Calculated properties

Cu1 Sc1 Se4 Zr1 (space group Imma, no. 74), yttrium-on-scandium substitution (YSc), 1 in 4 / DFT (PBEsol) / ΔE_sub: -0.23 eV
C1 Cr1 Hf1 N1 (space group P4/mmm, no. 123), tungsten-on-hafnium substitution (WHf), 1 in 8 / DFT (r2SCAN) / ΔE_sub: 2.12 eV
MoSi2-type Ti2Pd, indium-on-titanium substitution (InTi), 1 in 18 / MACE-MPA-0 (machine-learned potential) / ΔE_sub: 0.25 eV
Mg3Cd3Zn2Se8 (space group P-4), Sb substituting for Cd (site 2 of 2), 1 in 6 / SevenNet-l3i5 (machine-learned potential) / ΔE_sub: 1.71 eV
Mn2 O8 Sn3 (space group C2/m, no. 12), nitrogen-on-oxygen substitution (NO) (next to 3 Sn), 1 in 16 / DFT (r2SCAN) / ΔE_sub: 3.99 eV
Al2 As8 Ga5 In1 (space group R3m, no. 160), silicon-on-aluminum substitution (SiAl) (site 1 of 2), 1 in 6 / DFT (PBEsol) (remark: doubtful: it relaxed to a cell whose proportions differ from the given one's by over 8%) / ΔE_sub: 1.54 eV
Al1 Co1 La1 (space group Pbcm, no. 57), palladium-on-cobalt substitution (PdCo), 1 in 8 / DFT (PBEsol) / ΔE_sub: -1.20 eV
Ga1 Mg1 Pt5 (space group P4/mmm, no. 123), indium-on-gallium substitution (InGa), 1 in 4 / PET-OMAD-S (machine-learned potential) / ΔE_sub: 1.05 eV
Bi1 In1 Sn1 (space group F-43m, no. 216), thallium-on-indium substitution (TlIn), 1 in 8 / DFT (r2SCAN) / ΔE_sub: -0.13 eV
In2 P1 Sb1 (space group P1, no. 1), bismuth-on-antimony substitution (BiSb) (site 2 of 2), 1 in 9 / rMS-RPBEl (remark: doubtful: it includes the strain energy of another functional's geometry) / ΔE_sub: 0.31 eV
B1 C4 Cs1 N4 (space group C2/c, no. 15), germanium-on-boron substitution (GeB), 1 in 4 / r2SCAN+D3(BJ) (remark: doubtful: it includes the strain energy of another functional's geometry) / ΔE_sub: 4.51 eV
Mg4Au3Cu (space group R-3m), Pt substituting for Au (14-fold site), 1 in 12 / WC (remark: doubtful: it includes the strain energy of another functional's geometry) / ΔE_sub: -0.52 eV
Ca2Ru3O8 (space group P1), Ir substituting for Ru (site 2 of 3), 1 in 6 / DFT (PBEsol) (remark: doubtful) / ΔE_sub: 0.78 eV
cinnabar HgTe, bismuth-on-mercury substitution (BiHg), 1 in 12 / MACE-MPA-0 (machine-learned potential) / ΔE_sub: -0.06 eV
Mo2 N4 Ta1 W1 (space group P-3m1, no. 164), manganese-on-molybdenum substitution (MnMo), 1 in 8 / DFT (PBEsol) / ΔE_sub: 0.62 eV
MgZn3Ga2 (space group Immm), Ca substituting for Mg, 1 in 6 / r2SCAN+rVV10 (remark: doubtful: it includes the strain energy of another functional's geometry) / ΔE_sub: -1.10 eV
Ag1 Al1 Cd2 O4 (space group I-42m, no. 121), zinc-on-cadmium substitution (ZnCd), 1 in 8 / DFT (PBEsol) / ΔE_sub: -0.82 eV
Ag1 Hg2 In1 Te4 (space group I-42m, no. 121), cadmium-on-mercury substitution (CdHg), 1 in 8 / r2SCAN+SOC (remark: doubtful: it includes the strain energy of another functional's geometry) / ΔE_sub: -0.64 eV
Cu4 Mg1 Zn3 (space group P4/mmm, no. 123), gallium-on-zinc substitution (GaZn) (site 3 of 3), 1 in 12 / DFT (r2SCAN) / ΔE_sub: -0.03 eV
2H-NbSe2 (space group P63/mmc, no. 194), nitrogen-on-selenium substitution (NSe), 1 in 16 / DFT (LDA) (remark: doubtful: it includes the strain energy of another functional's geometry) / ΔE_sub: 0.11 eV
Fe1 Si1 (space group Pm-3m, no. 221), copper-on-silicon substitution (CuSi), 1 in 16 / hybrid DFT (HSE06) (remark: doubtful: it includes the strain energy of another functional's geometry) / ΔE_sub: 1.38 eV
Au7 Ni1 (space group Fm-3m, no. 225), platinum-on-gold substitution (PtAu) (next to 10 Au and 2 Ni), 1 in 28 / DFT (r2SCAN) / ΔE_sub: 0.00 eV
Cd1 Cu2 S2 Si1 Te2 (space group Fmm2, no. 42), antimony-on-tellurium substitution (SbTe), 1 in 8 / PET-OMat-S (machine-learned potential) / ΔE_sub: 0.84 eV
Ag1 Au1 F6 (space group P312, no. 149), palladium-on-silver substitution (PdAg), 1 in 6 / AM05 (remark: doubtful: it includes the strain energy of another functional's geometry) / ΔE_sub: 0.04 eV
Cr1 Mn2 Si1 (space group Fm-3m, no. 225), cobalt-on-manganese substitution (CoMn), 1 in 16 / DFT (PBEsol) / ΔE_sub: -0.05 eV
Ni1 Pt7 Si8 (space group Pm, no. 6), gallium-on-platinum substitution (GaPt) (site 7 of 7), 1 in 14 / DFT (PBEsol) / ΔE_sub: 2.88 eV
As3 Ga2 In5 Sb4 (space group Cm, no. 8), germanium-on-gallium substitution (GeGa) (next to 1 As and 3 Sb), 1 in 6 / hybrid DFT (HSE06) (remark: doubtful: it includes the strain energy of another functional's geometry) / ΔE_sub: 1.17 eV
Mn1 Sb3 Zr5 (space group P63/mcm, no. 193), tungsten-on-zirconium substitution (WZr) (8-fold site), 1 in 20 / DFT (PBEsol) / ΔE_sub: 2.46 eV
CsScS2 (space group R3m), Sb substituting for S (site 2 of 2), 1 in 14 / MACE-MPA-0 (machine-learned potential) / ΔE_sub: 3.30 eV
Ag1 Na2 P1 (space group Cmcm, no. 63), calcium-on-sodium substitution (CaNa), 1 in 16 / DFT (PBEsol) / ΔE_sub: -0.65 eV
Ge5 Si7 Sn4 (space group P3m1, no. 156), carbon-on-silicon substitution (CSi) (site 5 of 7), 1 in 21 / PET-OMAD-S (machine-learned potential) / ΔE_sub: 2.49 eV
CrPd3Au2 (space group P2/m), Co substituting for Pd (next to 6 Au, 2 Cr and 4 Pd), 1 in 12 / vdW-DF2 (remark: doubtful: it includes the strain energy of another functional's geometry) / ΔE_sub: 0.78 eV